NaCo2InS4 (P-3m1, trigonal) | r2SCAN, by a search for non-collinear orders | M_tot (noncollinear) 0.00 μB per formula unit
Mn2FeGe (P4/mmm) | LDA, by a search for non-collinear orders | M_tot (noncollinear) 5.32 μB per formula unit
CdCo3S4 (P-43m) | r2SCAN, by a search for non-collinear orders | M_tot (noncollinear) 0.00 μB per formula unit